First-principles data

Calculations on Cd2Mn2SeTe3 (Cm) (+1.5% biaxial strain in the (001) plane) with PBEsol yield a volume of 30.8 Å³/atom.

With PET-MAD-S 1.6 (machine-learned potential), we obtain for VMoS5 (I4mm) a volume of 30.1 Å³/atom.

Calculations on W2Mo (Fmmm) with PBE yield a volume of 16.1 Å³/atom.

With PET-OMAD-S (machine-learned potential), we obtain for NaGe3 (Pm-3m) a volume of 18.7 Å³/atom.